a learned potential, on a structure that the potential relaxed and DFT didn't run on Re-Zn-Al compound Re7ZnAl2 in P4/mmm finished: MLIP-relaxed volume (no DFT relaxation) = 14.25 Å³/atom, ΔEf with both energy and relaxation from an ML potential instead of DFT = -0.063 eV atom⁻¹, ΔE_MLIP vs. competing phases (MLIP-relaxed, not DFT-relaxed) = 96 meV/atom